* InGa₂Ni₆ (C2/m): DFT-PBEsol lowest zone-center optical phonon frequency (negative if imaginary) -63.56 1/cm
* IrPtBaSi₂ (I4̄m2): MACE-MPA-0 (machine-learned potential) (remark: doubtful: it relaxed to a cell whose proportions differ from the given one's by over 8%) lowest zone-center optical phonon frequency (negative if imaginary) 72.12 1/cm
* Cr₃Mn₃Ge₂ (R32): DFT-PBEsol lowest zone-center optical phonon frequency (negative if imaginary) 151.1 1/cm
* OsNaCsO₄ (I4̄): BLYP lowest zone-center optical phonon frequency (negative if imaginary) 66.29 1/cm